Simulation summary

| formula | space group | system | expt. | functional | remark | result |
|---|---|---|---|---|---|---|
| Y4IrTe3 | Cmmm | La substituting for Y (next to 2 Ir and 4 Te), 1 in 16 | - | SevenNet-0 (machine-learned potential) | - | substitutional energy -0.2 eV |
| triclinic La3Ga3Al | P-1 | Vac_Ga⁰ center (next to 2 Ga), 28-atom supercell | - | r2SCAN | - | near-Fermi-level density of states (DOS, window half-width ≈ 0.4 eV) 0.736 states/eV per atom |
| cubic TiNbVSn | F-43m | Nb_V⁰ center, 32-atom supercell | - | BEEF-vdW | doubtful: the moment doesn't fit the electron count, so bands are partly filled on this k-mesh | total magnetic moment per cell 0.642 μ_B; largest atomic spin magnetic moment 1.094 μ_B |
| CrSi2-type niobium digermanide | - | - | formation enthalpy = -20.8 kcal/mol (298 K) | PBEsol | - | E_f -0.4 eV/atom |
| monoclinic Ni3Cu4(100) surface | C2/m | 5.4 Å thick film | - | PBEsol+SOC | - | magnetic moment 0.1 Bohr magnetons per atom |
| tetragonal YAg8(110) surface | I4/mmm | 12.4 Å thick film | - | rev-vdW-DF2 | - | vacuum work function 4.4 eV |
| Ca3Ir2Ge4 | C2/m | (010) surface, 4.3 Å film | - | optB88-vdW | doubtful: it includes the strain energy of another functional's geometry | surface energy γ 1.1 J/m^2 |
| Cr3B2 | P4/mbm | - | - | r2SCAN | - | lattice parameter along the a axis 5.537 angstrom; cell length c 2.868 angstrom |
| orthorhombic CrMnSb2O8 | Cmmm | He_i⁰ center, 24-atom simulation cell, with respect to the elemental phases | - | HSE06 | not the ground state; doubtful: it includes the strain energy of another functional's geometry | defect formation enthalpy ΔHf 1.8 eV |
| weberite-type Gd3TaO7 | C2221 | Se_O center (site 3 of 5), sublattice concentration 1/28 | - | PBE0 | - | calculated widest band gap in the vicinity of the Fermi level 4.505 eV; calculated energy gap between occupied and unoccupied states 4.505 eV; total magnetic moment per cell 84 μ_B; largest atomic spin magnetic moment 6.934 μ_B |
| monoclinic ZrTi2SnS8 | P2/m | Vac_S⁰ center (site 3 of 4), 24-atom simulation cell, with respect to the elemental phases | - | r2SCAN+D3(BJ)-ATM | - | defect formation enthalpy ΔHf 2.1 eV |
| Mg2SeTe | P4/mmm | (110) surface, 17.1 Å film | - | SevenNet-0 (machine-learned potential) | - | surface energy γ 0.1 J/m^2 |
| elemental gallium-III(101) surface | I4/mmm | 9.5 Å thick film | Ga (Cmce): mean surface energy = 0.767 J/m² (283 to 293 K) | HSE12s | doubtful: it includes the strain energy of another functional's geometry | surface energy γ 0.5 J/m^2 |
| monoclinic ZnGa2Po3Te | Cm | - | - | r2SCAN | - | mean atomic volume 33 Å³ per atom |
| monoclinic double perovskite Sr2InNbO6(010) surface | - | 5.8 Å thick film | - | PBEsol | - | calculated band gap 2.9 eV |
| rhombohedral gallium trifluoride | R-3m | - | - | r2SCAN | doubtful: two programs disagree under PBEsol | average nearest-neighbour interatomic distance 1.886 angstrom; Ga–neighbour distance averaged over the 6 closest atoms 1.886 angstrom |